Computed values

Compound & Symmetry & Theory & Temperature coefficient of the phonon-limited resistivity at 300 K [% per K] \\
\hline
hexagonal AlTaHfC & P$\bar{6}$m2 & PBEsol & 0.39 \\
tetragonal La$_{2}$GeSe & P4/mmm & PBEsol & 0.35 \\
Cu3Au-type CdPt$_{3}$ & - & PBEsol & 0.35 \\
CaCoRuAs2 & I-4m2 & PBEsol & 0.35 \\
perovskite NiLiH$_{3}$ & - & PBEsol & 0.64 \\
cubic Rh$_{3}$Sb & Pm$\bar{3}$m & PBEsol & 0.37 \\
Lu2AlSi2 & Immm & PBEsol & 0.39 \\
cubic RhLaSi & P2$_{1}$3 & PBEsol & 0.35 \\
tetragonal Rh$_{2}$CsP$_{2}$ & I4/mmm & PBEsol & 0.39 \\
tetragonal Cu$_{2}$YbGe$_{2}$ & I4/mmm & PBEsol & 0.35 \\
cubic PtBaSi & P2$_{1}$3 & PBEsol & 0.37 \\
tetragonal RuSrBH & P4/nmm & PBEsol & 0.39 \\
Hf2Se & P63/mmc & PBEsol & 0.35 \\
cubic protactinium nitride (PaN) & Fm$\bar{3}$m & PBEsol & 0.40 \\
rhombohedral SnAu$_{5}$ & R32 & PBEsol & 0.34 \\
orthorhombic Al$_{2}$Sr & Imma & PBEsol & 0.38 \\